According to HSE06, B on Si's site in diamond cubic Si (space group Fd-3m) (with the pure elements as reservoirs) (remark: not checked against measurements) has a defect formation energy E^f for a mid-gap Fermi level of 0.76 eV, a preferred defect charge q with the electron chemical potential at mid-gap of -1 e and an energy of formation for net charge -1 with the electron chemical potential at the VBM of 1.33 eV.
At the r2SCAN with HSE06 band edges level, Ru on Zr's site in ZrO2 (space group P42/nmc) (with the pure elements as reservoirs) (remark: not checked against measurements) shows a defect formation energy E^f for a mid-gap Fermi level of 9.25 eV and a preferred defect charge q with the electron chemical potential at mid-gap of 0.00 e.
According to HSE06, substitutional ruthenium on the cadmium site in wurtzite cadmium sulfide (each chemical potential set to the energy per atom of the pure element) (remark: a hybrid suits this metal reservoir poorly; not checked against measurements) has a defect formation energy E^f for a mid-gap Fermi level of 2.40 eV, a preferred defect charge q with the electron chemical potential at mid-gap of 0.00 e, an energy of formation for net charge +2 with the electron chemical potential at the VBM of 0.67 eV, an energy of formation for net charge +1 with the electron chemical potential at the VBM of 1.37 eV and an energy of formation for net charge 0 with the electron chemical potential at the VBM of 2.40 eV.
At the rev-vdW-DF2 with HSE06 band edges level, substitutional beryllium on the carbon site in 4H-silicon carbide (Wyckoff site 2a, coordination number 4 with Si ligands, mean distance 1.89 Å, each chemical potential equal to the energy per atom of the pure element) (remark: not checked against measurements) shows a defect formation energy E^f for a mid-gap Fermi level of 5.53 eV and a preferred defect charge q with the electron chemical potential at mid-gap of 0.00 e.
According to rev-vdW-DF2 with HSE06 band edges, substitutional molybdenum on the aluminum site in ordered Ga$_{0.125}$Al$_{0.875}$N (space group Cm, #8) (chemically ordered alloy, 4b position with a first shell of 4 N at a mean radius of 1.89 Å, each μ fixed at its elemental-phase value) (remark: not checked against measurements) has a defect formation energy E^f for a mid-gap Fermi level of 4.82 eV and a preferred defect charge q with the electron chemical potential at mid-gap of 1 e.
According to rev-vdW-DF2 with HSE06 band edges, Ga on Zr's site in HfZrO4 (space group P-1) (an ordered alloy, with the pure elements as reservoirs) (remark: not checked against measurements) has a defect formation energy E^f for a mid-gap Fermi level of 6.05 eV and a preferred defect charge q with the electron chemical potential at mid-gap of -1 e.
At the rev-vdW-DF2 with HSE06 band edges level, an interstitial tantalum atom in h-boron nitride (each chemical potential set to the energy per atom of the pure element) (remark: a lower state may be missing; not checked against measurements) shows a defect formation energy E^f for a mid-gap Fermi level of 5.66 eV and a preferred defect charge q with the electron chemical potential at mid-gap of 0.00 e.
At the rev-vdW-DF2 with HSE06 band edges level, an interstitial gold atom in hexagonal lanthanum oxide (space group P$\bar{3}$m1, #164) (each chemical potential set to the energy per atom of the pure element) (remark: a lower state may be missing; not checked against measurements) shows a defect formation energy E^f for a mid-gap Fermi level of 4.37 eV and a preferred defect charge q with the electron chemical potential at mid-gap of 1 e.
According to r2SCAN with HSE06 band edges, an interstitial chromium atom in beta-silicon nitride (optimal growth conditions for doping, Cr at 0 eV on a chemical-potential scale where the pure element is 0) (remark: a lower state may be missing; not checked against measurements) has a defect formation energy E^f for a mid-gap Fermi level of 3.15 eV.
At the HSE06 level, an interstitial titanium atom in zinc-blende boron arsenide (each chemical potential set to the energy per atom of the pure element) (remark: a lower state may be missing; a hybrid suits this metal reservoir poorly; not checked against measurements) shows a defect formation energy E^f for a mid-gap Fermi level of 3.52 eV, a preferred defect charge q with the electron chemical potential at mid-gap of 1 e, an energy of formation for net charge +2 with the electron chemical potential at the VBM of 2.35 eV, an energy of formation for net charge +1 with the electron chemical potential at the VBM of 2.61 eV, an energy of formation for net charge 0 with the electron chemical potential at the VBM of 3.91 eV and an energy of formation for net charge -1 with the electron chemical potential at the VBM of 5.58 eV.
According to rev-vdW-DF2 with HSE06 band edges, substitutional tin on the aluminum site in wurtzite aluminum nitride (space group P6$_3$mc, #186) (each chemical potential set to the energy per atom of the pure element) (remark: not checked against measurements) has a defect formation energy E^f for a mid-gap Fermi level of 4.30 eV and a preferred defect charge q with the electron chemical potential at mid-gap of 1 e.
According to r2SCAN+rVV10 with HSE06 band edges, interstitial O in zinc-blende GaSb (space group F-43m) (with the pure elements as reservoirs) (remark: an unsure finite-size correction; a lower state may be missing; not checked against measurements) has a defect formation energy E^f for a mid-gap Fermi level of -1.24 eV and a preferred defect charge q with the electron chemical potential at mid-gap of 0.00 e.
At the r2SCAN with HSE06 band edges level, substitutional iodine on the silicon site in FeSi-type ruthenium monosilicide (space group P2$_1$3, #198) (each chemical potential set to the energy per atom of the pure element) (remark: an unsure finite-size correction; not checked against measurements) shows a defect formation energy E^f for a mid-gap Fermi level of 6.03 eV and a preferred defect charge q with the electron chemical potential at mid-gap of 2 e.
At the r2SCAN with HSE06 band edges level, substitutional rhenium on the silicon site in ordered Ge$_{0.25}$Si$_{0.75}$ (space group P$\bar{4}$m2, #115) (ordered alloy, host site 1c (4 × Si, ⟨d⟩ = 2.36 Å), μ$_i$ = μ$_i$(pure element)) (remark: not checked against measurements) shows a defect formation energy E^f for a mid-gap Fermi level of 2.55 eV and a preferred defect charge q with the electron chemical potential at mid-gap of -1 e.
At the r2SCAN with HSE06 band edges level, an interstitial palladium atom in anatase titanium dioxide (space group I4$_1$/amd, #141) (each chemical potential set to the energy per atom of the pure element) (remark: a lower state may be missing; not checked against measurements) shows a defect formation energy E^f for a mid-gap Fermi level of 0.51 eV and a preferred defect charge q with the electron chemical potential at mid-gap of 2 e.
At the HSE06 level, substitutional phosphorus on the aluminum site in CuAu-ordered Ga$_{0.5}$Al$_{0.5}$As (space group P$\bar{4}$m2, #115) (chemically ordered alloy, elemental reservoirs (Δμ$_i$ = 0 for all species)) (remark: not checked against measurements) shows a defect formation energy E^f for a mid-gap Fermi level of 3.08 eV, a preferred defect charge q with the electron chemical potential at mid-gap of 1 e, an energy of formation for net charge +2 with the electron chemical potential at the VBM of 1.30 eV, an energy of formation for net charge +1 with the electron chemical potential at the VBM of 2.16 eV and an energy of formation for net charge 0 with the electron chemical potential at the VBM of 3.23 eV.
According to rev-vdW-DF2 with HSE06 band edges, an interstitial lithium atom in polar orthorhombic hafnium oxide (space group Pca2$_1$, #29) (each chemical potential set to the energy per atom of the pure element) (remark: a lower state may be missing; not checked against measurements) has a defect formation energy E^f for a mid-gap Fermi level of -0.16 eV and a preferred defect charge q with the electron chemical potential at mid-gap of 1 e.
According to rev-vdW-DF2 with HSE06 band edges, Mg on Ga's site in beta-Ga2O3 (space group C2/m) (on the 4i site with 6 O neighbours at a mean 2.00 Å, with the pure elements as reservoirs) (remark: not checked against measurements) has a defect formation energy E^f for a mid-gap Fermi level of -0.63 eV and a preferred defect charge q with the electron chemical potential at mid-gap of -1 e.
At the r2SCAN with HSE06 band edges level, an interstitial gold atom in cubic yttrium oxide (space group Ia$\bar{3}$, #206) (each chemical potential set to the energy per atom of the pure element) (remark: a lower state may be missing; not checked against measurements) shows a defect formation energy E^f for a mid-gap Fermi level of 4.45 eV and a preferred defect charge q with the electron chemical potential at mid-gap of 1 e.
According to rev-vdW-DF2 with HSE06 band edges, substitutional gadolinium on the niobium site in B-niobium pentoxide (space group C2/c, #15) (each chemical potential set to the energy per atom of the pure element) (remark: the guest's 4f shell is frozen; not checked against measurements) has a defect formation energy E^f for a mid-gap Fermi level of 1.33 eV and a preferred defect charge q with the electron chemical potential at mid-gap of -2 e.
At the r2SCAN+rVV10 with HSE06 band edges level, substitutional chromium on the indium site in zinc-blende indium arsenide (space group F$\bar{4}$3m, #216) (each chemical potential set to the energy per atom of the pure element) (remark: not checked against measurements) shows a defect formation energy E^f for a mid-gap Fermi level of 1.36 eV and a preferred defect charge q with the electron chemical potential at mid-gap of 1 e.
At the r2SCAN with HSE06 band edges level, an interstitial zinc atom in rhombohedral yttrium oxyfluoride (each chemical potential set to the energy per atom of the pure element) (remark: a lower state may be missing; not checked against measurements) shows a defect formation energy E^f for a mid-gap Fermi level of 2.98 eV and a preferred defect charge q with the electron chemical potential at mid-gap of 2 e.
At the r2SCAN with HSE06 band edges level, an interstitial oxygen atom in ordered Sc$_{0.125}$Al$_{0.875}$N (space group Cm, #8) (chemically ordered alloy, elemental reservoirs (Δμ$_i$ = 0 for all species)) (remark: a lower state may be missing; not checked against measurements) shows a defect formation energy E^f for a mid-gap Fermi level of 0.39 eV and a preferred defect charge q with the electron chemical potential at mid-gap of 0.00 e.
According to rev-vdW-DF2 with HSE06 band edges, Bi on W's site in 2H-WS2 (space group P63/mmc) (with the pure elements as reservoirs) (remark: not converged with the cell's size; a lower state may be missing; not checked against measurements) has a defect formation energy E^f for a mid-gap Fermi level of 5.67 eV and a preferred defect charge q with the electron chemical potential at mid-gap of -1 e.